HfCu₄Al in F4̄3m, No. 216; DFT-HSE06; density of states within about 0.4 eV of the Fermi energy: 0.351 states/eV per atom
Zr₂Cu₂GeSiSb₂ in P4̄m2, No. 115, neutral silicon vacancy defect, simulation box of 32 atoms; TASK; density of states within about 0.4 eV of the Fermi energy: 0.215 states/eV per atom
Ta₂CoAl₃ in R3̄m, No. 166, neutral aluminum-on-tantalum antisite, simulation box of 24 atoms; DFT-PBEsol; density of states within about 0.4 eV of the Fermi energy: 0.663 states/eV per atom
Nb₃NiS₆ in P6₃22, No. 182; DFT-r2SCAN; density of states within about 0.4 eV of the Fermi energy: 0.407 states/eV per atom; spin polarisation near the Fermi level: 11.17 %; max. atomic spin moment ms: 1.194 μB